Li₆Ag₄Cd₂In₇AsSe₄S₁₆ (I4̄) by r2SCAN+rVV10 -> shear modulus 14 GPa, E-modulus 38 GPa
Zr2V2O (Fd-3m) by PBEsol -> shear modulus 70 GPa, E-modulus 186 GPa
Ca₂HgAl (Fm3̄m) by r2SCAN -> shear modulus 21 GPa, E-modulus 54 GPa
Pb₁₂Ti₁₁TcO₃₅Cl (P4mm) by r2SCAN -> shear modulus 40 GPa, E-modulus 101 GPa
ordered Rb₀.₅Li₀.₅O (Pnma) by r2SCAN -> shear modulus 21 GPa, E-modulus 55 GPa
Na₂LiCuMg₂Te₄ (C2/m) by r2SCAN+rVV10 -> shear modulus 17 GPa, E-modulus 43 GPa
Ca₃Ga₃Ge₃O₁₄ (P321) by r2SCAN -> shear modulus 37 GPa, E-modulus 101 GPa
Cu₈Ge₃ (C2/m) by r2SCAN -> shear modulus 40 GPa, E-modulus 109 GPa